{"formula": "cubic O3Y2", "case": "interstitial Mn (Mn_i)", "xc": "DD-RSH-CAM", "remark": "a lower state may be missing; less sure for a partly filled d or f shell; the host's gap may be too wide; this method missed its lab check", "trap level E_t − E_v (+/0) [eV]": 6.20, "donor ionization energy (+/0) [eV]": 0.88}